low-cristobalite SiO2 (101) facet terminated by single silanols at 4.9/nm², Hf atom (in Cl3H2HfO3Si; bonded to O and 3 Cl, and to O of the surface) of the adsorbed product of the step Si-O-H* + HfCl4 → Si-O-HfCl3* + HCl (earlier: SiCl4 binds at O-H and loses Cl as HCl, then H2O replaces the grafted group's Cl with OH, releasing HCl (three times)), adsorbate coverage of 0.61 per nm²
functional: HSE06 ΔSCF on r2SCAN+rVV10 geometries
remark: not checked against measurements; the product may have lower forms; less sure for a transition metal in a compound
XPS chemical shift of Hf 4f7/2 vs. Hf bonded to 4 Cl in HfCl4(g): -1.21 eV

HfO2:Ca (3.12 cat%) in the monoclinic P21/c phase with compensating V_O on 1.56% of sites, coherent with the (001) plane of the polar phase at -1% biaxial strain, in its own most stable orientation, one SQS supercell (Hf31CaO63)
functional: PBEsol
remark: not checked against measurements
min(a_pc, b_pc, c_pc): 4.971 angstrom
intermediate pseudocubic lattice constant: 5.180 angstrom
long-axis lattice parameter of the pseudocubic cell: 5.315 angstrom

dissociative attachment of a free electron to an isolated NiS molecule to form Ni⁻ and S
functional: CCSD(T)//ωB97X-D3(BJ)
remark: not checked against measurements; some of this molecule's thresholds have a large triples correction
thermochemical reaction threshold ΔE(0 K): 2.29 eV

H2O2 + GeH2(GeH3)2 reaction yielding GeH(OOH)(GeH3)2 + H2 in water, un-ionized molecules at 1 M in pure water, without explicit solvation
functional: LC-ωPBE-D3(BJ)/SMD//B3LYP-D4
remark: checked against only a few measurements
Gibbs free energy of reaction at 25 °C: 17.2 kJ mol⁻¹

amorphous HfO2 with 6.7 OH per nm², reaction O-H* + Hf(MeCp)2Me(OMe) → O-Hf(MeCp)2(OMe)* + CH4 (Hf(MeCp)2Me(OMe) = methoxo(methyl)bis(methylcyclopentadienyl)hafnium) at a full inhibitor layer of aniline (bound by aniline + OH* → C6H6N* + H2O; 4.2 per nm²), less one molecule per cell,, 1.19 nm² cell
functional: r2SCAN+rVV10
remark: a surface atom is drawn up, over an unknown barrier; an unconfirmed saddle; one patch of a glass that a learned potential made
Bader charge of the reacting O atom at the transition state: -1.29 e
Bader charge of the reacting H atom at the transition state: 0.51 e
Bader charge of the reacting Hf atom at the transition state: 2.35 e
Bader charge of the reacting C atom at the transition state: -0.48 e

interstitial C at the (8 -9 1 12)/(3 2 -5 -18) asymmetric grain boundary (64°) of hcp Ru, position 2 in the MLIP stability order of 106 sites (most stable = 1), coverage of 0.8 solute atoms per nm²
functional: RPBE
remark: not checked against measurements
segregation energy relative to the most stable bulk Ru site (negative = bound): -1.28 eV

amorphous multicomponent oxide with In, Ga and Zn cations in a mole ratio of 1:2:1, H atom (neighbours Ga at 1.71 Å (which has 3 O); nearest O at 2.25 and 2.35 Å) with the most spin in its sphere at interstitial H (charge 0; as H on metal; nearest metals Ga at 1.7 Å, Ga at 2.7 Å, In at 2.9 Å, Ga at 3.0 Å and Ga at 3.1 Å)
functional: HSE06 on r2SCAN geometries
remark: a learned potential made the glass; this form is never the stable one in HSE06
s-orbital spin population in the atom's PAW sphere: 0.260 electrons

gaseous Mo(CO)3(CNMe), name: tricarbonyl(methyl isocyanide)molybdenum
functional: ωB97M-V//ωB97X-D3(BJ)
Mo 4d character of the orbital vacated on vertical ionization: 68 %
O 2p character of the orbital vacated on vertical ionization: 15 %
C 2p character of the orbital vacated on vertical ionization: 11 %
N 2p character of the orbital vacated on vertical ionization: 4 %
r_rms (ionized orbital, vertical ionization): 1.9 angstrom